Calculated properties

With SevenNet-0 (machine-learned potential), we obtain for ZrNbN in P4/nmm an enthalpy of formation of -1.08 eV/atom.
With MACE-MPA-0 (machine-learned potential), we obtain for LaCoB₂ in #9 an enthalpy of formation of -0.26 eV/atom.
With r²SCAN+D3(BJ), we obtain for NbMoS₂Se₂ in #12 an enthalpy of formation of -1.01 eV/atom.
Calculations on HfTa3V8 in P3m1 with LDA (remark: doubtful: it includes the strain energy of another functional's geometry) yield an enthalpy of formation of -0.06 eV/atom.
With HSE06, we obtain for SrFeCoSi₂ in #119 (remark: doubtful: it includes the strain energy of another functional's geometry) an enthalpy of formation of -0.08 eV/atom.
With PET-OMAD-S (machine-learned potential), we obtain for AgPdPb₈ in #21 an enthalpy of formation of -0.04 eV/atom.
Calculations on AgF3 in Pnma with SOGGA (remark: doubtful: it includes the strain energy of another functional's geometry) yield an enthalpy of formation of -1.01 eV/atom.
Calculations on MgCd4S3TeSe in Pm with HSE06 yield an enthalpy of formation of -0.80 eV/atom.